Calculated properties

Zn₃InAl₅Se₁₂ [C2, no. 5] by r2SCAN+rVV10 -> density 4.53 g/cc, formation energy ΔEcp relative to the most competing phases 19 meV per atom, cohesive energy (E_coh) 3.72 eV/atom
kesterite Ag₂ZnSiSe₄ by DFT (r2SCAN) -> net magnetization 0.0 μB per atom